First-principles data

| Formula | Symmetry | Case | Method | Remark | Formation energy [eV] |
|---|---|---|---|---|---|
| PtPdAg₁₄ | Amm2 | neutral v_Ag center (site 5 of 7), vs. pure elements, 32 atoms/cell | DFT-HSE06 | doubtful: it includes the strain energy of another functional's geometry | 1.07 |
| Mg₂SiO₄ | I4̄2d | neutral v_O center, vs. pure elements, 56 atoms/cell | PBEsol+D3(BJ) | doubtful: it includes the strain energy of another functional's geometry | 6.21 |